DFT results

| crystal | space group | system | method | calculated energy band gap [eV] | expt. |
|---|---|---|---|---|---|
| tetragonal Cd2InTlF4Cl2 | I4mm | pressure: 2 GPa | r2SCAN+SOC | 1.82 | - |
| LiBaP | Cmcm | - | MS2 | 1.16 | - |
| orthorhombic Ti2HfSiO8 | Cmm2 | pressure: 6 GPa | GGA-PBEsol | 1.72 | - |
| weberite-type TaLa3O7 | - | - | HSE06 hybrid DFT | 5.03 | band gap = 4.6 eV (orthorhombic weberite) |